Calculated properties

Crystal  Space group  Case  Functional  Electron affinity [eV]
ullmannite-type IrSbSe  P213  (001) face, 6.2-Å-thick slab  PBEsol  4.5